DFT results

| Formula | Space group | Theory | Result |
|---|---|---|---|
| Na₃CeSb₂S₆ | C2/m, no. 12 | r²SCAN | closest Sb–S contact distance 2.77 angstrom; closest Ce–S contact distance 2.85 angstrom; closest Na–S contact distance 2.87 angstrom |
| Zn2P2O7 | P-1 | r²SCAN | closest P–O contact distance 1.51 angstrom; closest Zn–O contact distance 1.93 angstrom |
| SrMn₃O₆ | Cc, no. 9 | r2SCAN+U | closest Mn–O contact distance 1.86 angstrom; closest Sr–O contact distance 2.51 angstrom |
| CoV₄S₈ | P6₃/mmc, no. 194 | r²SCAN | closest V–S contact distance 2.33 angstrom; closest Co–S contact distance 2.38 angstrom |
| TlY(SO₄)₂ | P-3m1, no. 164 | r²SCAN | closest S–O contact distance 1.45 angstrom; closest Y–O contact distance 2.22 angstrom; closest Tl–O contact distance 3.17 angstrom |
| CsK2In3Br6 | C2/m | r2SCAN+rVV10 | closest In–Br contact distance 2.92 angstrom; closest K–Br contact distance 3.22 angstrom; closest Cs–Br contact distance 3.52 angstrom |
| PrICl₂ | P2₁/m, no. 11 | r2SCAN+rVV10 | closest Pr–Cl contact distance 2.92 angstrom; closest Pr–I contact distance 3.29 angstrom |
| La₈CoSn₂ | C2/m, no. 12 | r²SCAN | closest La–Co contact distance 2.49 angstrom; shortest La–La distance 2.95 angstrom; closest La–Sn contact distance 3.39 angstrom |